Al$_3$AsSb$_2$ [P3m1, trigonal] ((10$\bar{1}$0) biaxial strain, ε$_∥$ = -3%, ε$_⊥$ = 0) was studied in PBEsol, where its mean electron mass equals 0.13 electron masses.
Within PBE, InGa$_3$Al$_2$N$_6$ [Cm, monoclinic] is found to have a mean electron mass of 0.18 electron masses.
ordered PbS$_{0.2}$Se$_{0.4}$Te$_{0.4}$ [Imm2, orthorhombic] was studied in revPBE (remark: doubtful), where its mean electron mass equals 0.17 electron masses.
Mg3Cd3S5Se [P3m1] was studied in r2SCAN, where its mean electron mass equals 0.22 electron masses.
Within PBEsol, La2AuCuSe4 [Pma2] (remark: doubtful: the differences between the cells may be largely numerical noise or rounding) is found to have a mean electron mass of 0.43 electron masses.
Within PBEsol, a sheet of CuAlTe2 (+6% uniaxial strain in its plane, at right angles to a shortest lattice vector) is found to have a mean electron mass of 0.21 electron masses.
Within GFN1-xTB (tight binding), 27R-SiC [R3m] (+1% biaxial strain in the (0001) plane) is found to have a mean electron mass of 0.58 electron masses. When unstrained SiC (6H, P63mc) is measured, the electron mass is 0.69 m_e.
Within PBEsol, scandium orthotantalate (ScTaO$_4$) [P$\bar{4}$m2, tetragonal] (remark: doubtful) is found to have a mean electron mass of 0.64 electron masses.